Calculated properties

[r²SCAN with HSE06's shift] amorphous Sb40Se60 (remark: a learned potential made the glass; this method failed a lab check: Tauc gap, between like materials): theoretical Tauc gap = 1.43 eV
[r²SCAN with HSE06's shift] amorphous Ge37Se30As28Sb5 (remark: a learned potential made the glass; this method failed a lab check: Tauc gap, between like materials): theoretical Tauc gap = 0.584 eV